Computed values

The (11-20) surface of SnGe4S3Te2 (R3m) (4.0 Å film) was studied in hybrid DFT (HSE06), where its ionization potential equals 5.30 eV.
Within HSE06+D3, a sheet of InGa2Te2Se (Cm) (2 layers) is found to have an ionization potential of 5.41 eV.
Within DFT-PBEsol, the (100) face of In2GaAs2Sb (I-4m2) (d_slab = 10.7 Å) is found to have an ionization potential of 4.56 eV.
A (001) surface slab of FeF2 (ca. 10 Å thick, outermost fluorine exchanged for hydrogen) was studied in DFT (r2SCAN) (remark: doubtful: the result may owe much to the strain of another method's geometry), where its ionization potential equals 4.26 eV.